{"formula": "amorphous InGaZnO₄ generated with a cooling rate of 270 K/ps", "case": "O atom (bonded to 2 In and 1 Ga; 3.76 Å from the defect) at an O vacancy with one H 2.7 Å away (charge -1; as H on metal; the missing O was bonded to 1 In, 1 Ga and 1 Zn; the metals nearest to the vacant site are In at 1.3 Å, Ga at 1.6 Å, Zn at 2.7 Å, In at 3.1 Å and Ga at 3.4 Å)", "xc": "LAK on r2SCAN geometries", "remark": "such values missed their lab check; a learned potential made the glass; metals trap two of the electrons, and in HSE06 such forms are almost never as stable as charge +1", "¹⁷O quadrupolar coupling constant C_Q [MHz]": 4.32}
{"formula": "amorphous In-Ga-O with In:Ga = 1:5", "case": "O atom (bonded to 1 In and 2 Ga at 1.87 to 2.16 Å) (the higher in coupling of 2 such), pristine, quenched model 7", "xc": "LAK on r2SCAN geometries", "remark": "such values missed their lab check; a learned potential made the glass", "¹⁷O quadrupolar coupling constant C_Q [MHz]": 4.57}